First-principles data

At the DFT-PBEsol level, a sheet of SnPtSe2S2 (in-plane εxx = εyy = +4.5%) shows a mean NN distance of 2.500 Å, a thickness d from the bottommost to the topmost atom of 2.955 Å, a shortest Pt–neighbor distance in the first coordination shell of 2.436 Å and a distance from Pt to its farthest first-shell neighbor of 2.525 Å.

At the DFT-PBEsol level, FeCoPdCu in Pmmm (+3% biaxial strain in (001), no Poisson relaxation) shows a mean NN distance of 2.594 Å, a shortest Pd–neighbor distance in the first coordination shell of 2.594 Å and a distance from Pd to its farthest first-shell neighbor of 2.673 Å.

At the DFT-PBEsol level, sulvanite copper niobium sulfide in P-43m (+2% axial strain along [001] at fixed cross-section) shows a mean NN distance of 2.321 Å, a shortest S–neighbor distance in the first coordination shell of 2.305 Å and a distance from S to its farthest first-shell neighbor of 2.355 Å.

At the DFT-PBEsol level, Be3CdS2Se2 in R3m (constrained to the Be3ZnS2Se2 lattice) shows a mean NN distance of 2.135 Å and an average distance from the Cd site to its 4 nearest neighbors of 2.503 Å.